DFT results

Within PBE, LaThAs2S2 in P4mm is found to have a calculated density of 7.00 g/cm3, a formation energy with respect to competing phases of -29 meV atom⁻¹, an E_coh of 5.41 eV per atom and a density of states at the Fermi energy of 0.26 per eV per atom.
Within r2SCAN, NbCoRhAl in F-43m is found to have a calculated density of 8.23 g/cm3, a formation energy with respect to competing phases of 38 meV atom⁻¹, an E_coh of 5.66 eV per atom and a density of states at the Fermi energy of 0.13 per eV per atom.
monoclinic As₂Sc₂Se₂Zr in P2₁/m, monoclinic was studied in r2SCAN+rVV10, where its calculated density equals 5.06 g/cm3, its formation energy with respect to competing phases equals 68 meV atom⁻¹, its E_coh equals 5.29 eV per atom and its density of states at the Fermi energy equals 0.09 per eV per atom.
Within PBE, Y2Os5B2 in R-3m is found to have a calculated density of 14.04 g/cm3, a formation energy with respect to competing phases of 93 meV atom⁻¹, an E_coh of 7.25 eV per atom and a density of states at the Fermi energy of 0.96 per eV per atom.
Within r2SCAN, rhombohedral Li₂O₆ReW in R3, rhombohedral is found to have a calculated density of 7.84 g/cm3, a formation energy with respect to competing phases of 73 meV atom⁻¹ and an E_coh of 5.69 eV per atom.
Within r2SCAN+U, orthorhombic I₂Mn in Pnnm, orthorhombic is found to have a calculated density of 4.93 g/cm3 and a formation energy with respect to competing phases of 62 meV atom⁻¹. As measured, I2Mn (P-3m1) has a density of 5 g/cm³ (given as specific gravity).
Within r2SCAN+rVV10, tetragonal H₂O in P4₂nm, tetragonal is found to have a calculated density of 1.64 g/cm3 and an E_coh of 3.57 eV per atom. Experimentally, H2O (hexagonal, P63/mmc) has a cohesive energy of 3.3365 eV per atom (0 K). Experimentally, H2O (ice, P63/mmc) has a density of 921 kg/m³ (273 K).
Within r2SCAN, GdOsIr in Imma is found to have a calculated density of 16.49 g/cm3, a formation energy with respect to competing phases of 7 meV atom⁻¹, an E_coh of 6.95 eV per atom and a density of states at the Fermi energy of 0.72 per eV per atom.
Within r2SCAN, monoclinic Ir₂La₂Zn in C2/c, monoclinic is found to have a calculated density of 10.89 g/cm3, a formation energy with respect to competing phases of -15 meV atom⁻¹, an E_coh of 5.45 eV per atom and a density of states at the Fermi energy of 0.38 per eV per atom.
rhombohedral CrN in R3̄m, rhombohedral was studied in r2SCAN, where its calculated density equals 6.14 g/cm3, its formation energy with respect to competing phases equals 24 meV atom⁻¹ and its E_coh equals 4.98 eV per atom. When CrN (fcc, Fm-3m) is measured, the density is 6.12 g/cm³. When CrN (rock-salt, Fm-3m) is measured, the cohesive energy is 5.15 eV per atom.
Within r2SCAN, orthorhombic O₃PRb in C222₁, orthorhombic is found to have a calculated density of 3.18 g/cm3, a formation energy with respect to competing phases of 21 meV atom⁻¹ and an E_coh of 4.94 eV per atom.
Within r2SCAN, tetragonal NiSi₃Sr in I4mm, tetragonal is found to have a calculated density of 4.50 g/cm3, a formation energy with respect to competing phases of 15 meV atom⁻¹, an E_coh of 4.54 eV per atom and a density of states at the Fermi energy of 0.31 per eV per atom.
hexagonal BPrPt₄ in P6/mmm, hexagonal was studied in r2SCAN, where its calculated density equals 15.56 g/cm3, its formation energy with respect to competing phases equals 3 meV atom⁻¹ and its density of states at the Fermi energy equals 0.30 per eV per atom.
tetragonal BiSr₂ in I4/mmm, tetragonal was studied in r2SCAN+rVV10, where its calculated density equals 5.49 g/cm3, its formation energy with respect to competing phases equals 25 meV atom⁻¹, its E_coh equals 3.09 eV per atom and its density of states at the Fermi energy equals 0.29 per eV per atom. Experimentally, it has a density of 5.75 g/cm³ (La2Sb type, X-ray diffraction).
Within r2SCAN+U, CaVF5 in C2/c is found to have a calculated density of 3.04 g/cm3 and a formation energy with respect to competing phases of -2 meV atom⁻¹.
PH3S in P-1 was studied in r2SCAN+D4, where its calculated density equals 1.49 g/cm3 and its formation energy with respect to competing phases equals 48 meV atom⁻¹.
Ca8H in Fm-3m was studied in r2SCAN, where its calculated density equals 1.60 g/cm3, its formation energy with respect to competing phases equals 47 meV atom⁻¹, its E_coh equals 2.18 eV per atom and its density of states at the Fermi energy equals 0.80 per eV per atom.
NaInTeSe in P63/mmc was studied in r2SCAN, where its calculated density equals 5.22 g/cm3, its formation energy with respect to competing phases equals 60 meV atom⁻¹ and its E_coh equals 2.89 eV per atom.
Within PBE, orthorhombic OsPTi in Ima2, orthorhombic is found to have a calculated density of 10.67 g/cm3, a formation energy with respect to competing phases of 18 meV atom⁻¹, an E_coh of 6.56 eV per atom and a density of states at the Fermi energy of 0.49 per eV per atom.
Within r2SCAN, tetragonal F₄LiSc in I4₁/a, tetragonal is found to have a calculated density of 3.42 g/cm3, a formation energy with respect to competing phases of -9 meV atom⁻¹ and an E_coh of 5.42 eV per atom.
orthorhombic AlLi₃O₅Si in Pna2₁, orthorhombic (spin-restricted) was studied in r2SCAN, where its calculated density equals 2.51 g/cm3 and its E_coh equals 5.41 eV per atom.
Na2CuFeO4 in P-1 was studied in r2SCAN+U, where its calculated density equals 4.45 g/cm3 and its formation energy with respect to competing phases equals 51 meV atom⁻¹.
trigonal F₆NiZn₂ in P3̄1m, trigonal was studied in r2SCAN+rVV10, where its calculated density equals 5.11 g/cm3, its formation energy with respect to competing phases equals 35 meV atom⁻¹ and its E_coh equals 3.98 eV per atom.
Within r2SCAN, tetragonal AgAuLi₂O₄ in P4₂/mnm, tetragonal is found to have a calculated density of 6.85 g/cm3, a formation energy with respect to competing phases of -2 meV atom⁻¹ and an E_coh of 3.56 eV per atom.
Within r2SCAN, tetragonal CdCuPS₄ in I4̄, tetragonal is found to have a calculated density of 3.63 g/cm3, a formation energy with respect to competing phases of -3 meV atom⁻¹ and an E_coh of 3.36 eV per atom.
trigonal Hf₃N₄Y in P3̄m1, trigonal was studied in r2SCAN, where its calculated density equals 11.55 g/cm3, its formation energy with respect to competing phases equals 52 meV atom⁻¹, its E_coh equals 7.19 eV per atom and its density of states at the Fermi energy equals 0.30 per eV per atom.
TlCrCl3 in P3121 was studied in r2SCAN+U, where its calculated density equals 4.85 g/cm3 and its formation energy with respect to competing phases equals 7 meV atom⁻¹.
Within PBE, orthorhombic GdN₂NbS in Cmcm, orthorhombic is found to have a calculated density of 6.64 g/cm3, a formation energy with respect to competing phases of 52 meV atom⁻¹, an E_coh of 6.22 eV per atom and a density of states at the Fermi energy of 0.13 per eV per atom.
Within PBE, tetragonal Cl₅Cs₂MnRb in I4/mcm, tetragonal is found to have a calculated density of 2.97 g/cm3, a formation energy with respect to competing phases of 20 meV atom⁻¹ and an E_coh of 3.22 eV per atom.
Within r2SCAN, LiBi2AuSe4 in C2/c is found to have a calculated density of 7.38 g/cm3, a formation energy with respect to competing phases of 31 meV atom⁻¹ and an E_coh of 2.99 eV per atom.
tetragonal B₂MoZr₂ in P4/mbm, tetragonal was studied in r2SCAN, where its calculated density equals 7.25 g/cm3, its formation energy with respect to competing phases equals 70 meV atom⁻¹, its E_coh equals 6.49 eV per atom and its density of states at the Fermi energy equals 0.52 per eV per atom.
Within r2SCAN, monoclinic Ba₂Sb₄Th in C2/m, monoclinic is found to have a calculated density of 6.02 g/cm3, an E_coh of 3.88 eV per atom and a density of states at the Fermi energy of 0.354 per eV per atom.